Relaxed structures from a DFT study of these cases:
- Hf(NO3)4 adsorbed on a full inhibitor layer of (dimethylamino)trimethylsilane (bound by SiMe3(NMe2) + H* → SiC3H9* + C2H7N; 2.5 per nm²) on amorphous HfO2 with 6.7 OH per nm²
- the reaction Hf(NO3)4 → Hf(NO3)3* + NO3* at a full inhibitor layer of (dimethylamino)trimethylsilane (bound by SiMe3(NMe2) + H* → SiC3H9* + C2H7N; 2.5 per nm²) on amorphous HfO2 with 6.7 OH per nm²
- the reaction O-H* + Hf(NO3)4 → O-Hf(NO3)3* + HNO3 at a full inhibitor layer of (dimethylamino)trimethylsilane (bound by SiMe3(NMe2) + H* → SiC3H9* + C2H7N; 2.5 per nm²) on amorphous HfO2 with 6.7 OH per nm²
- the reaction O-[C3H9Si]* + Hf(NO3)4 → O-Hf(NO3)3* + [C3H9Si]NO3 at a full inhibitor layer of (dimethylamino)trimethylsilane (bound by SiMe3(NMe2) + H* → SiC3H9* + C2H7N; 2.5 per nm²) on amorphous HfO2 with 6.7 OH per nm²
- Hf(NO3)4 adsorbed on a full inhibitor layer of (dimethylamino)trimethylsilane (bound by SiMe3(NMe2) + H* → SiC3H9* + C2H7N; 2.5 per nm²), less one molecule per cell, on amorphous HfO2 with 6.7 OH per nm²
- the reaction Hf(NO3)4 → Hf(NO3)3* + NO3* at a full inhibitor layer of (dimethylamino)trimethylsilane (bound by SiMe3(NMe2) + H* → SiC3H9* + C2H7N; 2.5 per nm²), less one molecule per cell, on amorphous HfO2 with 6.7 OH per nm²
- the reaction O-H* + Hf(NO3)4 → O-Hf(NO3)3* + HNO3 at a full inhibitor layer of (dimethylamino)trimethylsilane (bound by SiMe3(NMe2) + H* → SiC3H9* + C2H7N; 2.5 per nm²), less one molecule per cell, on amorphous HfO2 with 6.7 OH per nm²
- the reaction O-[C3H9Si]* + Hf(NO3)4 → O-Hf(NO3)3* + [C3H9Si]NO3 at a full inhibitor layer of (dimethylamino)trimethylsilane (bound by SiMe3(NMe2) + H* → SiC3H9* + C2H7N; 2.5 per nm²), less one molecule per cell, on amorphous HfO2 with 6.7 OH per nm²

They can include metastable forms and reference structures, such as a clean host or a free molecule. Learned potentials proposed many of the starting structures, and made any amorphous part.

A slab (C3H21Hf29N3O72Si), relaxed in r2SCAN+rVV10 with the first 49 atoms held:
129
Lattice="11.0452 0 0 -0.3012 10.8186 0 0 0 30" pbc="T T F"
H 3.936 6.808 6
O 4.147 7.473 6.655
H 0.503 1.544 7.021
H 2.618 3.776 7.005
O 1.034 0.885 7.479
O 1.971 3.436 7.627
H 6.892 8.544 7.691
O 1.544 9.102 7.87
O 9.528 8.735 8.066
Hf 3.057 7.979 8.209
H 4.377 10.627 8.22
O 2.018 6.307 8.3
O 4.565 9.685 8.312
O 6.901 8.257 8.61
Hf -0.088 9.996 8.559
O 10.165 4.413 8.75
Hf 2.333 1.742 8.914
O 4.261 1.958 8.916
Hf 1.026 4.792 8.981
H 6.879 6.044 8.958
O 9.872 0.572 9.287
O 6.962 5.309 9.578
O 7.571 2.533 9.751
Hf 8.725 8.243 9.782
O 1.72 0.124 9.932
Hf 5.617 9.168 10.042
O 1.548 3.061 10.13
Hf 8.717 4.309 10.109
O 3.958 7.954 10.117
Hf 5.618 2.347 10.356
O 9.403 6.454 10.389
O 10.53 9.066 10.431
O 5.564 0.263 10.567
Hf 8.797 1.012 10.78
O 7.66 9.826 10.836
O 0.983 5.385 10.872
O 5.046 4.194 10.951
O 6.887 7.56 10.973
O 9.74 2.813 11.216
Hf 6.206 5.764 11.69
O 1.466 8.172 11.661
Hf 0.733 10.249 11.7
Hf -0.152 6.857 11.828
Hf 0.517 3.438 11.92
O 7.726 4.499 11.956
O 4.279 2.079 12.061
O 6.846 1.814 12.203
Hf 3.387 7.977 12.179
O 5.192 9.052 12.168
O 9.961 0.161 12.247
O 0.982 1.473 12.336
O 4.196 6.116 12.343
Hf 5.158 0.295 12.647
O 10.285 5.039 12.595
O 2.816 10.171 12.554
Hf 4.036 3.976 12.805
O 9.403 8.103 12.78
Hf 7.373 8.707 12.773
O 2.083 3.861 13.146
Hf 7.555 3.172 13.521
O 6.793 6.876 13.493
O 5.819 4.227 13.592
O 6.662 10.47 13.574
O 0.463 9.897 13.711
O 0.393 6.873 13.903
Hf 10.766 1.053 13.977
O 10.942 3.141 14.199
O 3.022 8.114 14.237
O 8.819 1.682 14.259
O 4.404 0.27 14.539
Hf 10.211 5.153 14.585
Hf 10.171 8.574 14.734
Hf 2.247 10.069 14.722
O 8.282 4.657 14.81
H 5.787 4.943 14.839
O 7.968 8.771 14.858
O 3.196 5.212 14.952
O 1.535 1.223 15.076
Hf 1.837 3.292 15.129
Hf 7.964 0.088 15.241
O 6.582 1.955 15.216
O 3.873 2.844 15.171
Hf 1.922 6.798 15.365
O 9.675 10.487 15.355
Hf 7.404 6.734 15.465
O 9.465 6.835 15.605
O 0.776 5.036 15.765
O 5.815 5.4 15.758
O 1 8.608 15.843
H 6.941 2.543 15.911
Hf 4.755 1.279 16.239
O 6.05 10.666 16.579
Hf 4.152 4.657 16.688
O 3.018 10.616 16.678
O 6.382 7.905 16.768
H 5.95 9.714 16.823
O 2.998 6.452 17.147
O 2.434 3.442 17.234
O 5.363 2.982 17.269
O 8.762 0.944 17.396
O 7.982 2.971 17.37
H 5.835 7.426 17.403
H 10.334 3.485 17.466
H 2.495 10.528 17.48
O 7.681 5.544 17.596
H 0.908 0.891 17.92
N 8.228 1.877 17.998
H 3.07 6.868 18.009
H 10.876 4.997 18.188
C 10.835 3.918 18.335
O 5.047 5.206 18.481
Si 1.486 3.198 18.593
Hf 6.357 3.861 18.707
N 8.262 5.878 18.695
O 4.672 0.909 18.783
C 1.273 1.36 18.84
O 9.004 6.804 18.802
H 2.188 0.859 19.163
O 7.895 1.834 19.191
H 10.224 3.706 19.218
H 0.522 1.176 19.615
O 7.951 5.099 19.677
N 4.73 1.453 19.903
H 2.287 5.113 19.927
O 5.371 2.602 20.035
C 2.249 4.03 20.069
H 3.258 3.694 20.304
O 4.225 0.989 20.89
H 1.625 3.836 20.945
